Simulation summary

r²SCAN+rVV10 run on GaInCo2Ir2Hf2 (space group P-4m2), (001) in-plane biaxial strain of +2% finished: computed band gap = 0.00 eV
PBEsol+SOC run on Ga2AsTe (space group P63/mmc) finished: computed band gap = 0.00 eV
HSE06+D3(BJ) run on α-Bi2SeO5 finished: computed band gap = 4.13 eV
r²SCANh run on FeCrSr4O6 (space group C2/m), uniaxially strained by +1.6% along [001] finished: computed band gap = 1.48 eV
HSEsol run on Pd2FeTi (space group I4/mmm) finished: computed band gap = 0.00 eV
vdW-DF2 run on MgAs2O6 (space group P-31m) finished: computed band gap = 2.01 eV
hybrid DFT (HSE06) run on MgMnRu2 (space group R-3m), -1.5% biaxial strain in the (0001) plane finished: computed band gap = 0.00 eV
r²SCAN0 run on Hf3Y4Si3O18 (space group Cm), constrained to the Y4Hf3Ti3O18 lattice finished: computed band gap = 6.30 eV
hybrid DFT (HSE06) run on Sc8AsP5S2 (space group Immm) finished: computed band gap = 0.00 eV
hybrid DFT (HSE06) run on CoGeF4 (space group Pmn21) finished: computed band gap = 4.76 eV
evGW0@r²SCAN run on anti-K2NiF4-type Ca4As2O finished: computed band gap = 2.56 eV
hybrid DFT (HSE06) run on NiPt2CoW2 (space group P4mm), constrained to the Fe2CoPt2Ni lattice finished: computed band gap = 0.00 eV
r²SCAN+SOC run on AlMg3Ba4 (space group P4/mmm) finished: computed band gap = 0.00 eV
r²SCAN+SOC run on Fe2CsP2 (space group I4/mmm), constrained to the CsFe2As2 lattice finished: computed band gap = 0.00 eV
PBEsol+DMFT run on VCa2O4 (space group I4/mmm) finished: computed band gap = 0.00 eV
LAK run on MoFe3 (space group Pm-3n) (remark: doubtful) finished: computed band gap = 0.00 eV